Calculated properties

full-Heusler NbFe2Al (Fm-3m), (110) surface, 10.5 Å film by DFT-PBE (remark: doubtful) → work function 4.49 eV
orthorhombic Fe₃Co (010) surface (Cmmm, #65), 4.0 Å slab by DFT-r2SCAN → work function 4.81 eV
monoclinic ordered PtSe₀.₅Te₁.₅ (010) surface (Cm, #8), 8.0 Å slab by DFT-r2SCAN → work function 4.99 eV
orthorhombic ZnAl₂ (001) surface (Immm, #71), 16.9 Å slab by DFT-PBEsol → work function 4.09 eV
monoclinic Y₂BNBr₂ (Cm, #8), free-standing 2D crystal, 1 ML by DFT (LDA) (remark: doubtful) → work function 4.95 eV
Zn, (0001)-oriented film, approximately 7 Å thick, with Al on the outermost Zn sites by RPBE → work function 3.69 eV
MnFePdSi (F-43m), (110) surface, 8.2 Å film by DFT-PBEsol → work function 4.76 eV
TiSnS4, sheet by DFT-PBEsol (remark: doubtful) → work function 6.40 eV
tetragonal YInN₂ (110) surface (P4/mmm, #123), 9.6 Å slab by DFT-PBE → work function 3.69 eV
cubic Au (110) surface (Im-3m, #229), 6.9 Å slab by DFT-PBEsol → work function 5.32 eV; vs expt.: Au (fcc, Fm-3m): work function = 5.2 eV (single crystal, (110) face)
ordered Ta₀.₅Nb₀.₅Sn₂Se₆, free-standing 2D crystal by DFT-PBEsol → work function 5.43 eV
hexagonal TiMoN₂ (11-20) surface (P-6m2, #187), 7.0 Å slab by RPBE → work function 3.09 eV